HfF₄ surface with (100) orientation, ligand transfer F* + AlCl(CH3)2 → CH3* + AlFCl(CH3), which hands CH3 to a top Hf atom (originally bonded to 6 F; already with 2 CH3 in place of as many F), surface area of 1.52 nm² per cell; rev-vdW-DF2//r2SCAN+rVV10 (remark: not checked against measurements); pre-reaction adsorption energy, negative for a bound state: -1.27 eV; ΔE (separated reactants → separated products, most stable surface structure found): 1.13 eV
the reaction 8 Ti(CH3)Cl3(g) + SiCl4(g) + 4 H2(g) → TiSi(s) + 7 TiCl4(g) + 8 CH4(g); CCSD(T) with measured sublimation enthalpies and rev-vdW-DF2's formation energy of the solid; ΔH(298 K) of reaction: -7.48 eV
amorphous mixed oxide of indium, gallium and zinc in the atomic proportions 1:3:2, O atom (bonded to 1 In, 1 Ga and 2 Zn; 3.40 Å from the defect) at interstitial H (charge +1; as a hydroxyl; nearest metals Ga at 2.4 Å, Zn at 2.6 Å, Ga at 2.7 Å, Ga at 2.9 Å and Zn at 3.0 Å); r²SCAN (remark: not checked against measurements; a learned potential made the glass; without the cell's charged background, about 0.2 eV higher per unit of positive charge; with the core hole its sign may differ); O 1s XPS binding energy shift (initial-state approximation) referenced to the mean of all O sites in the defect-free film: 0.48 eV; defect-induced initial-state shift in the O 1s binding energy of the same atom: -0.01 eV
aqueous cleavage of the Si-O bond of Si(OH)3-OGe(OH)3 (a cluster model of SiGe's oxide) by OH⁻ with N(CH3)4⁺, extra explicit H2O: 3, etchant: 1 mol/L, preassociated, mechanism: associative; r2SCAN-D4/SMD//B3LYP-D4 (remark: this method missed its lab check); relative Gibbs energy of the pre-reactive complex (25 °C, separated reactants as zero): -37.2 kJ/mol; ΔG_TS1 referenced to the separate reactants (Si–O bond making and H transfer, T = 25 °C): 8.1 kJ/mol; ΔG(INT) vs. separated reactants (adduct, 25 °C): -8.3 kJ/mol; G_rel(TS2) at 25 °C (Si–O bond rupture, isolated reactants = 0): 7.9 kJ/mol; G(product complex) − G(separated reactants) at 25 °C: -26.5 kJ/mol